DFT results

Calculations on Sr2Al2Si3 [C2/m] with r²SCAN yield a mean ε2 over 800–2500 nm (interband only, no Drude term) of 7.7.